| crystal | case | theory | nearest-neighbour distance d_NN of Co (neighbour: C), charge 0 [Å] | distance of the Co atom from the lattice site, charge 0 [Å] |
|---|---|---|---|---|
| 3C-SiC | Co atom occupying a Si lattice site (CoSi) | r²SCAN | 1.91 | 0.03 |